H-terminated 4H-SiC(0001) (one H per surface Si), surface C atom (bonded to 4 Si; 0.6 Å below the surface's top heavy atom; one of 12 alike)
functional: r2SCAN ΔSCF on r2SCAN+rVV10 geometries
C 1s core-electron binding energy (CEBE) relative to vacuum after calibration to a single measured line: 288.00 eV
C 1s CLS relative to the substrate component: 0.04 eV
initial-state contribution to the C 1s core-level shift relative to the substrate peak: -0.10 eV
ΔBE_final(C 1s) vs. substrate peak: 0.14 eV

amorphous In-Ga-Zn-O (In:Ga:Zn = 1:1:2), O atom (of a hydroxyl; neighbours Ga at 1.90 Å (which has 4 O), Zn at 2.07 Å (5 O); H at 0.978 Å; 0.98 Å from the defect) at interstitial H (charge +1; as a hydroxyl; nearest metals Ga at 2.4 Å, Zn at 2.6 Å, Zn at 2.8 Å, Ga at 2.8 Å and In at 3.0 Å)
functional: HSE06 on r2SCAN geometries
remark: such values missed their lab check; a learned potential made the glass
¹⁷O quadrupole coupling constant (C_Q): -5.72 MHz
electric-field-gradient (EFG) asymmetry η: 0.86

β-Si3N4(0001) with 6.0 NH2/nm² and 6.0 NH/nm², band of the N-H stretch of hydrogen-bonded NH2 bonded to Mo and Si (one mode per cell) at the reacting site after the step Mo(CO)6 → Mo(CO)5* + CO, cell covering 1.5 square nanometres
functional: DFT-PBEsol
remark: not checked against measurements; the product may have lower forms
IR band intensity per simulation cell (electric field along the surface normal): 70 km/mol

otherwise clean Si(001)-2×1 with one Ga atom at the other end of the first atom's dimer, reaction Cl* + H* → HCl(g) (recombinative desorption) at neighbouring atoms of two dimers in one row (Si-Cl and Si-H), cell cross-section 2.36 nm² parallel to the surface
functional: RPBE//r2SCAN+rVV10
remark: not checked against measurements
reaction energy with products at infinite separation: 2.30 eV
reaction energy, final state = products on the surface before desorption: 2.25 eV
desorption energy of the gaseous product: 0.05 eV

aqueous oxidation of the Si-H bond of SiH(SiH3)2-H (a cluster model of silicon) by H2O2 with HF, 3 more explicit waters, c(etchant) = 1 mol/L, etchant preassembled, oxidation in one step
functional: ωB97M-V/SMD//B3LYP-D4
remark: this method missed its lab check; probably too high, as this functional overestimates saddles with a long O-O bond
electronic energy of the transition state relative to the separated reactants (Si-O forms, H-O forms, Si-H breaks, O-O breaks and 2 H transfers): 130.0 kJ/mol

adsorbed CH3CHCHCH on the Si-terminated (011) facet of PtSi (axes chosen so that b < a < c)
functional: r2SCAN+rVV10//rev-vdW-DF2
remark: the same calculation in rev-vdW-DF2 missed its lab check
formation energy w.r.t. CH4(g) + H2(g): 2.72 eV

monoclinic gallium sesquioxide, oxygen-site nitrogen, charge +2, spin 1/2, on the O site with 3 Ga at a mean 1.91 Å, about C1 symmetry, nucleus: O with 1 N at 1.35 Å and 1 Ga at 1.96 Å, 1.35 Å from the atom with the most spin
functional: DD-PBE0 on HSE06 geometries
isotropic hyperfine parameter a for ¹⁷O: -29.5 MHz
¹⁷O axial hyperfine parameter b with A∥ = a + 2b: -43.5 MHz
¹⁷O NQCC: -11.2 MHz
site spin magnetisation (Voronoi-cell integration): 0.238 electrons

amorphous In-Ga-Zn oxide (In:Ga:Zn = 2:1:1), Zn atom (bonded to 4 O at 1.88 to 2.02 Å), defect-free, quenched sample 3
functional: HSE06 on r2SCAN geometries
remark: such values missed their lab check; a learned potential made the glass
⁶⁷Zn NMR quadrupolar coupling parameter C_Q: 21.6 MHz

gas-phase reaction Al(C2H5)Br2 → Al(CH2)Br2 + CH3
functional: optB88-vdW//PBE0-D3(BJ)
remark: not checked against measurements
ΔHr(T = 298 K): 338.2 kJ/mol

tetragonal MoSi2 (moly disilicide) (No. 139), C11b, [100](001) shear, all other σij = 0
functional: DFT-PBEsol
τ_true at shear strain γ = 21%: 35.1 GPa
τ_true at shear strain γ = 24.5%: 36.4 GPa
τ_true at shear strain γ = 26.2%: 35.4 GPa
τ_true at shear strain γ = 28%: 31.7 GPa

(0001) plane of low quartz (α-SiO2) with a silanol number of 9.7 OH/nm² (all geminal), ordered monolayer of the aminosilane C10H17NSi (O-H* + R-SiMe2(NMe2) → O-SiMe2R* + HNMe2, R = phenyl), areal density 3.25 nm⁻², 2-molecule supercell
functional: rev-vdW-DF2
remark: this kind of calculation missed its lab check; such tilts were far too large; includes a rearrangement of the surface
mean chain tilt from the substrate normal: 28.5 degrees

clean Mo(110) surface, C atom (bonded to 3 C and Ru; one of 2 alike) of intact adsorbed tricarbonyl(2,3-dimethylbutadiene)ruthenium, adsorbed at a surface density of 0.89 × 10¹⁴ per cm²
functional: r2SCAN ΔSCF on r2SCAN+rVV10 geometries
remark: not checked against measurements; at best metastable, as a reacted form is lower
initial-state part of the C 1s shift (relative to C bonded to 3 C and Ru in gaseous Ru(dmbd)(CO)3, after adding the adsorbate-free surface's work function): 0.48 eV

amorphous In-Ga-Zn-O (In:Ga:Zn = 5:1:6), O atom (bonded to 1 In and 3 Zn; 3.86 Å from the defect) at interstitial H (charge -1; as H on metal; nearest metals Zn at 1.9 Å, In at 2.0 Å, In at 2.2 Å, Zn at 3.2 Å and Ga at 3.3 Å)
functional: HSE06 on r2SCAN geometries
remark: such values missed their lab check; a learned potential made the glass; usually not the lowest form at this charge
¹⁷O quadrupole coupling constant (C_Q): -2.67 MHz

gas-phase reaction HfCpCl3 + Si(OH)2(OSiH3)2 → Hf(OSi(OH)(OSiH3)2)CpCl2 + HCl, second reactant: a molecular model of a geminal silanol; surface modeled: silica
functional: transition-state theory with Eckart tunneling on ωB97M-V//ωB97X-D3(BJ)
remark: not checked against measurements; overstated, as the saddle lies below the reactants
log10 of the bimolecular rate constant in cm³/(molecule·s) at 100 °C (high-pressure limit): -17.0
log10 of the bimolecular rate constant in cm³/(molecule·s) at 200 °C (high-pressure limit): -17.2
log10 of the bimolecular rate constant in cm³/(molecule·s) at 300 °C (high-pressure limit): -17.3
log10 of the bimolecular rate constant in cm³/(molecule·s) at 400 °C (high-pressure limit): -17.3

process CH3C(O)OOH + SiF2(OH)(SiH3) → CH3COOH + SiF2(OH)(OSiH3) in the aqueous phase, undissociated species, c = 1 mol/L, pure H2O as implicit solvent only
functional: ωB97M-V/C-PCM//B3LYP-D4
remark: checked against only a few measurements
ΔG of reaction (25 °C): -542.1 kJ/mol

AlN (aluminium nitride), aluminum interstitial, charge +1, atom: Al with 3 N at 1.82 to 1.91 Å and 6 Al at 2.36 to 2.49 Å, part of the defect
functional: PBEsol ΔSCF on r2SCAN geometries
remark: such values missed their lab check, which had only other elements
binding-energy shift of the Al 2p photoemission peak from its position in the defect-free material: -0.56 eV

F_i in an m-HfO2(001) stack with Ti3AlC(001) electrodes on both sides, in the electrode, 4.1 Å from interface 1, 7.5×10¹³ cm⁻²
functional: DFT-HSE06
remark: one site in one model; run without spin; not checked against measurements
formation energy with the electron reservoir at the electrode Fermi level and F2 molecules as the atomic reservoir: -2.16 eV

Al4 cluster on Ta(110), putative global minimum, unreacted with the surface
functional: r2SCAN+rVV10
remark: this method missed its lab check
energy gain per atom on clustering of isolated adatoms (positive if clustering is favorable): 0.32 eV
detachment energy of one atom to an isolated adatom: 0.56 eV
formation energy per metal atom (reference: bulk metal): -0.55 eV
per-atom atomization energy of the supported cluster, to free atoms and the bare surface: 4.29 eV
energy to split into supported clusters of 2 and 2 atoms: 0.61 eV

bare CoSi2(111), ending in a Si-Co-Si trilayer, O atom (bonded to H and C, and to Si of the surface) of intact adsorbed MeOH, coverage 0.91 per nm²
functional: r2SCAN ΔSCF on r2SCAN+rVV10 geometries
remark: not checked against measurements
core-level O 1s binding-energy shift (relative to O bonded to H and C in gaseous MeOH, after adding the adsorbate-free surface's work function): 0.42 eV
initial-state part of the O 1s shift (relative to O bonded to H and C in gaseous MeOH, after adding the adsorbate-free surface's work function): 3.89 eV
final-state (screening) part of the O 1s shift (relative to O bonded to H and C in gaseous MeOH, after adding the adsorbate-free surface's work function): -3.47 eV

a-HfO2-coated a-InGaZnO4, In atom (bonded to 5 O at 2.19 to 2.35 Å and 1 Ga at 2.96 Å; 1.9 Å from the defect's centre; 4.7 Å into the amorphous InGaZnO4 from the interface) at an O vacancy (charge 0; 6.5 Å into the amorphous InGaZnO4 from the interface) in a stack
functional: PBEsol ΔSCF on HSE06 geometries
remark: atoms' shifts narrowly missed their lab check; one small model of the interface
ΔBE(In 3d) vs. the interior mean of defect-free amorphous InGaZnO4: -0.04 eV
initial-state component of the In 3d binding-energy shift, referenced to the average peak position inside the pristine a-InGaZnO4: 0.32 eV
In 3d final-state shift, referenced to the mean peak position in the interior of the pristine amorphous InGaZnO4: -0.36 eV

an isolated pair of neutral Sr and Pb atoms, lowest electronic state found, classical scattering by the repulsive part of the potential, Pb striking Sr at rest, by laboratory energy
functional: scalar-relativistic r2SCAN
remark: not checked against measurements
nuclear stopping cross section at 336 eV: 814 eV Å²
nuclear stopping cross section at 1009 eV: 1530 eV Å²
nuclear stopping cross section at 3365 eV: 2880 eV Å²
nuclear stopping cross section at 10094 eV: 4710 eV Å²

isolated slab with 12 metal-atom layers built from bulk P21/c ZrO2 in the (110) orientation, clean surface
functional: r2SCAN+rVV10
remark: not checked against measurements
d_1,2 (cation layers numbered from the surface, mean of both surfaces): 1.273 Å
d_2,3 (cation layers numbered from the surface, mean of both surfaces): 2.271 Å
d_3,4 (cation layers numbered from the surface, mean of both surfaces): 1.452 Å
d_4,5 (cation layers numbered from the surface, mean of both surfaces): 2.156 Å
d_5,6 (cation layers numbered from the surface, mean of both surfaces): 1.500 Å
d_6,7 (cation layers numbered from the surface, mean of both surfaces): 2.136 Å

AlH + OH dissociation channel of the isolated AlH(OH) molecule
functional: B2GP-PLYP-D3(BJ)//ωB97X-D3(BJ)
remark: not checked against measurements
dissociation energy at 0 K: 4.06 eV

complex formed between In(CH3)3 and CH3 prior to the gas-phase abstraction yielding In(CH2)(CH3)2 and CH4, spin multiplicity 2
functional: PBE0-D3(BJ)//ωB97X-D3(BJ)
remark: not checked against measurements
enthalpy change from the free reactants at 298 K: -19.2 kJ/mol